Calculated properties

At the HSE06 level, wurtzite AlN with compensating vacancies on 4.17% of the cation sites and compensating vacancies on 4.17% of the N sites (stress-free, Al46N46 cell) shows an a-axis lattice parameter of 3.125 Å and a c of 4.977 Å.